First-principles data

crystal & system & method & remark & quadrupole coupling C_Q of ¹¹⁵In [MHz] & field-gradient asymmetry η \\
\hline
In-Ga-O in the amorphous phase (In:Ga at. ratio 3:1) & In atom (bonded to 6 O; 2.99 Å from the defect) at interstitial H (charge -1; as a hydroxyl; nearest metals In at 2.6 Å, In at 2.6 Å, In at 3.0 Å, In at 3.0 Å and Ga at 3.2 Å) & DFT-r2SCAN & such values missed their lab check, which had only other elements; a learned potential made the glass; it may ionize in a larger cell; metals trap two of the electrons, and in HSE06 such forms are almost never as stable as charge +1; includes a lasting rearrangement of the glass & -317 & 0.82 \\
amorphous mixed oxide of indium, gallium and zinc in the atomic proportions 3:1:1 & In atom (bonded to 4 O; to 5 O without the defect; 2.29 Å from the defect) at interstitial H (charge -1; as a hydroxyl; nearest metals In at 2.3 Å, Zn at 2.3 Å, Zn at 2.6 Å, In at 2.7 Å and In at 2.8 Å) & DFT-r2SCAN & such values missed their lab check, which had only other elements; a learned potential made the glass; it may ionize in a larger cell; metals trap two of the electrons, and in HSE06 such forms are almost never as stable as charge +1 & 393 & 0.28 \\